{"formula": "amorphous InGaZnO4 with a low mass density of 5.53 g cm⁻³", "case": "Zn atom (bonded to 3 O; 3.79 Å from the defect) at interstitial H (charge -1; as H on metal; nearest metals Ga at 1.6 Å, Zn at 1.7 Å, Ga at 3.1 Å, Ga at 3.1 Å and Ga at 3.1 Å)", "xc": "r²SCAN", "remark": "such values missed their lab check; a learned potential made the glass; usually not the lowest form at this charge", "⁶⁷Zn quadrupolar coupling constant C_Q [MHz]": 50.3, "electric field gradient asymmetry parameter": 0.54}